formula	symmetry	method	result
CmMnSbO	P4/nmm	r2SCAN meta-GGA	net moment 0.00 μB per formula unit
RhSbO₄	I4₁md	r2SCAN meta-GGA	hole mass (in the ab plane) 3.0 m_e; hole mass (along c) 4.9 m_e